{"compound": "pristine W(110)", "system": "reaction Al(iBu)3 → Al(iBu)2* + iBu* (Al(iBu)3 = triisobutylaluminium) at a full inhibitor layer of (dimethylamino)trimethylsilane (bound by SiMe3(NMe2) → SiC5H14N* + ½ H2; 2.0 per nm²), less one molecule per cell,, lateral cell area 1.48 nm², under 10 Pa of gas", "method": "transition-state theory on rev-vdW-DF2//r2SCAN+rVV10", "remark": "not checked against measurements; from a constrained structure, not a true saddle; the product can fall back, so it assumes a further step that takes 1 s; with estimated vibrations", "log10 of the net rate per site in s⁻¹ at 150 °C, ignoring competing reactions": 1.1, "log10 of the net rate per site in s⁻¹ at 250 °C, ignoring competing reactions": 0.8, "log10 of the net rate per site in s⁻¹ at 350 °C, ignoring competing reactions": -1.4}
{"compound": "amorphous HfO₂ surface with 6.7 F atoms per nm²", "system": "reaction Mo(CO)6 → Mo(CO)5* + CO, lateral cell area 1.19 nm², under 10 Pa of gas", "method": "transition-state theory on rev-vdW-DF2//r2SCAN+rVV10", "remark": "this method missed its lab check on sticking probabilities; includes a rearrangement of the surface; one patch of a glass that a learned potential made; the slab has a lower form", "log10 of the net rate per site in s⁻¹ at 150 °C, ignoring competing reactions": -10.4, "log10 of the net rate per site in s⁻¹ at 250 °C, ignoring competing reactions": -8.5, "log10 of the net rate per site in s⁻¹ at 350 °C, ignoring competing reactions": -7.3, "log10 of the net rate per site in s⁻¹ at 450 °C, ignoring competing reactions": -6.3}
{"compound": "pristine Cu(111)", "system": "reaction Ru(EtCp)2 → Ru(EtCp)* + EtCp* (Ru(EtCp)2 = bis(ethylcyclopentadienyl)ruthenium) at a full inhibitor layer of 1,2-ethanedithiol (bound by ethanedithiol → C2H5S2* + ½ H2; 6.1 per nm²), lateral cell area 1.48 nm², under 10 Pa of gas", "method": "transition-state theory on r2SCAN+rVV10", "remark": "not checked against measurements; a surface atom is drawn up, over an unknown barrier; from a constrained structure, not a true saddle; the final products' energy is unknown; with estimated vibrations", "log10 of the net rate per site in s⁻¹ at 150 °C, ignoring competing reactions": -30.9, "log10 of the net rate per site in s⁻¹ at 250 °C, ignoring competing reactions": -25.1, "log10 of the net rate per site in s⁻¹ at 350 °C, ignoring competing reactions": -21.2}
{"compound": "pristine Ru(0001)", "system": "reaction NiCp2 → C10H9Ni* + H* (by C-H scission; NiCp2 = bis(cyclopentadienyl)nickel) at a full inhibitor layer of aniline (bound by aniline → C6H6N* + ½ H2; 1.9 per nm²), less one molecule per cell,, lateral cell area 1.57 nm², under 10 Pa of gas", "method": "transition-state theory on r2SCAN+rVV10", "remark": "not checked against measurements; a higher saddle may lie on the way; assumes that the H is carried off; with estimated vibrations", "log10 of the net rate per site in s⁻¹ at 150 °C, ignoring competing reactions": 4.3, "log10 of the net rate per site in s⁻¹ at 250 °C, ignoring competing reactions": 4.2, "log10 of the net rate per site in s⁻¹ at 350 °C, ignoring competing reactions": 4.2}
{"compound": "methylated amorphous SiO2 (a model of SiOCH), with 2.8 Si-CH3 and 1.4 OH per nm²", "system": "reaction OH* + Si(OH)(OtBu)3 → C12H27O4Si* + H2O (Si(OH)(OtBu)3 = tris(tert-butoxy)(hydroxy)silane) at a full inhibitor layer of (dimethylamino)trimethylsilane (bound by SiMe3(NMe2) + H* → SiC3H9* + C2H7N; 0.7 per nm²), 1.45 nm² cell, gas at 10 Pa", "method": "transition-state theory on optB88-vdW//r2SCAN+rVV10", "remark": "not checked against measurements; one patch of a glass that a learned potential made; the slab may have a lower form; with estimated vibrations", "log10 of the net rate per site in s⁻¹ at 150 °C, ignoring competing reactions": -10.4, "log10 of the net rate per site in s⁻¹ at 250 °C, ignoring competing reactions": -9.1, "log10 of the net rate per site in s⁻¹ at 350 °C, ignoring competing reactions": -8.2}
{"compound": "clean TiN(100) surface", "system": "reaction [C4H9S]* + WOCl4 → Cl* + [C4H9S]WOCl3 at a full inhibitor layer of butanethiol (bound by BuSH → C4H9S* + ½ H2; 5.6 per nm²), lateral cell area 1.78 nm², under 10 Pa of gas", "method": "transition-state theory on r2SCAN+rVV10", "remark": "not checked against measurements; from a constrained structure, not a true saddle; other bonds change too; the adsorbed precursor is ionized, so this holds only at about one per cell; the reference layer relaxed to a lower form; the top may be a constrained point on the way into the layer; with estimated vibrations", "log10 of the net rate per site in s⁻¹ at 250 °C, ignoring competing reactions": -12.8, "log10 of the net rate per site in s⁻¹ at 400 °C, ignoring competing reactions": -10.1, "log10 of the net rate per site in s⁻¹ at 550 °C, ignoring competing reactions": -8.4}